First-principles data

amorphous In-Ga-Zn oxide (In:Ga:Zn = 5:1:6), Zn atom (bonded to 5 O; 3.77 Å from the defect) at an O vacancy (charge 0; the missing O was bonded to 2 In and 1 Ga; nearest metals Ga at 1.5 Å, In at 1.8 Å, Zn at 3.2 Å, In at 3.3 Å and Zn at 3.4 Å); LAK on r2SCAN geometries (remark: such values missed their lab check; a learned potential made the glass; includes a lasting rearrangement of the glass); ⁶⁷Zn quadrupole coupling C_Q (eQV_zz/h) 11.6 MHz